Compound, Theory, Remark, Mixing energy relative to Fe2O3 and Ga2O3 in the R-3c structure [meV per atom]
LiNbO3-type GaFeO3, DFT (PBE), not the ground state; doubtful: it includes the strain energy of another functional's geometry, 53.43